Computed values

Formula	Symmetry	System	Theory	Remark	Result	experiment
SnBiSbTe4	R3m	neutral Te vacancy (next to 3 Sb), 28-atom cell	rev-vdW-DF2	-	average displacement of first-nearest-neighbor atoms away from the defect site -0.095 Å; maximum atomic displacement in the host lattice 0.140 Å	-
Sc3Sb5Te12	-	free-standing 2D crystal	PBEsol	doubtful	electron affinity χ 4.30 eV	-
(11-20)-oriented Al4PAsSb2 surface	No. 160	film thickness 8.4 Å	PBE	-	theoretical VBM–CBM gap 0.90 eV	-
HgS	P63mc	(10-10) surface, 7.2 Å film	PBEsol	-	ionization potential 5.05 eV	HgS (phase not stated): ionisation energy = 5.9 eV (photoelectric threshold)
LuN	-	(001) film, about 10 Å thick	PW91	-	electron affinity χ 2.96 eV	-
aluminium nitride	-	substitutional germanium impurity at the aluminum site (Ge_Al), -0.5% biaxial strain in the (0001) plane, 1/18 doping	LDA	doubtful	total spin moment m_s of the cell 0.482 μB; maximum local spin moment 0.082 μB	-
(1 1 0)-oriented Mo2CoNi surface	No. 47	film thickness 8.6 Å	PBE	-	E_surf 2.46 J/m2	-
TiSiC2	No. 160	neutral interstitial titanium (Ti_i), 28 atoms per supercell	PBE	-	theoretical widest DOS gap near the Fermi level E_F 0.429 eV; theoretical highest occupied to lowest unoccupied eigenvalue gap 0.000 eV	-
CdZn4S4Se	No. 160	-	PET-OMAD-S (machine-learned potential)	-	lowest optical phonon frequency at Γ (imaginary shown as negative) 35.09 cm-1	-
Na4Li2MnBrCl7	No. 25	well-separated dopants	PBE	-	total spin moment m_s of the cell 10 μB; maximum local spin moment 4.368 μB; energy change ΔE on forming the pair from isolated defects 0.013 eV	-
Sc3InN4	No. 12	-	PBEsol	-	conduction-band effective mass 0.36 mₑ	-
Pd2SeO	Fmmm	-	MACE-MPA-0 (machine-learned potential)	-	polycrystalline shear modulus in the Voigt-Reuss-Hill approximation 18.52 GPa; polycrystalline Young's modulus (Hill) 52.36 GPa; highest Gamma-point phonon wavenumber of the calculated cell 376.0 cm-1; ΔH_mix relative to PdO (P42/mmc) and PdSe (P42/mmc) 177.6 meV/atom; Hill-averaged Poisson ratio 0.413; longitudinal sound velocity v_l (polycrystalline) 4.066 km/s	-
auricupride (AuCu3)	-	neutral gold-on-copper antisite defect (Au_Cu), 32 atoms per supercell	PBEsol	-	density of states within about 0.4 eV of the Fermi energy 0.287 states/eV per atom	-
(11-20)-oriented SrPbCl4 surface	No. 166	film thickness 5.0 Å	PBE0@PBE	-	theoretical VBM–CBM gap 6.02 eV	-
(1 0 1)-oriented ThCr2Si2-type BaRh2As2 surface	No. 139	film thickness 7.7 Å	PBEsol	-	work function φ 3.79 eV	-
V3Al3BiSb2	C2	-	PET-OMat-S (machine-learned potential)	-	polycrystalline shear modulus in the Voigt-Reuss-Hill approximation 76.10 GPa; polycrystalline Young's modulus (Hill) 187.0 GPa; highest Gamma-point phonon wavenumber of the calculated cell 321.8 cm-1; ΔH_mix relative to VAlBi (P3112) and VAlSb (P3112) 7.551 meV/atom	-
BaCuRuAs2	No. 119	-	MACE-MPA-0 (machine-learned potential)	-	polycrystalline shear modulus in the Voigt-Reuss-Hill approximation 26.56 GPa; polycrystalline Young's modulus (Hill) 69.46 GPa; second-order elastic constant C11 97.40 GPa; second-order elastic constant C12 33.24 GPa; second-order elastic constant C13 49.74 GPa; second-order elastic constant C33 81.31 GPa	-
Mg3CdZn2O6	No. 156	-	MACE-MPA-0 (machine-learned potential)	-	θ_D from elastic constants 548.0 K	-
stannite-type Cu2ZnGeTe4	-	substitutional gold impurity at the zinc site (Au_Zn), sublattice concentration 1/4	r2SCAN	-	unit cell dimension a 6.026 Å; c-axis lattice parameter 12.00 Å; avg. dopant–NN distance (4 neighbors) 2.704 Å; lattice volume change on a per-atom basis 0.080 %	-
Ni3Cu2Al5	P4/mmm	(110) surface, 4.1 Å film	WC	-	density of states within about 0.2 eV of the Fermi energy 0.422 states/eV per atom	-
Li3Cd	Fm-3m	(110) surface, 13.9 Å film	r2SCAN+D3(BJ)	-	density of states within about 0.2 eV of the Fermi energy 0.441 states/eV per atom	-
NaCl-type aluminium arsenide	-	substitutional cadmium impurity at the aluminum site (Cd_Al), sublattice concentration 1/16	r2SCAN	-	unit cell dimension a 5.284 Å; avg. dopant–NN distance (6 neighbors) 2.757 Å; lattice volume change on a per-atom basis 1.448 %	-
(10-10)-oriented In3AlGa2P3As3 surface	No. 157	film thickness 18.5 Å	r2SCAN	-	theoretical E_g^dir 1.070 eV	-
Ge2SiN4	No. 122	substitutional antimony impurity at the germanium site (Sb_Ge), sublattice concentration 1/8	PBE	doubtful: the moment doesn't fit the electron count, so bands are partly filled on this k-mesh	total spin moment m_s of the cell 0.629 μB; maximum local spin moment 0.118 μB	-